Measurements on unstrained Si3N4 (γ, spinel, Fd-3m) find a band gap of 5.05 eV. With MS2, we obtain for willemite-II Si₃N₄ ([001] axis strained uniaxially by +3%) a calculated smallest direct gap of 4.534 eV.

With PBE0, we obtain for ScLaSi₂O₇ in C2 (8 GPa) a calculated smallest direct gap of 7.741 eV.

Calculations on TiZrBa₂O₆ in P4/mmm ([110] axis strained uniaxially by +3%) with optB88-vdW yield a calculated smallest direct gap of 1.911 eV.

As measured, LiCl (NaCl structure, Fm-3m) has a band gap of 9.5 eV (approximate value). Calculations on LiCl in I4/mmm with PBE0 yield a calculated smallest direct gap of 8.081 eV.

Calculations on GaSBr in Pmmn (-3.6% uniaxial strain along [010]) with GW (G₀W₀@PBE) yield a calculated smallest direct gap of 2.241 eV.

With DFT-LDA, we obtain for Sn3Ge5Se7Te in Pm a calculated smallest direct gap of 0.351 eV.

Calculations on PdNaPSe₄ in I4/mcm with GGA-PBEsol yield a calculated smallest direct gap of 1.158 eV.

With HSE06@PBE, we obtain for GeTeO₄ in Cmmm a calculated smallest direct gap of 2.578 eV.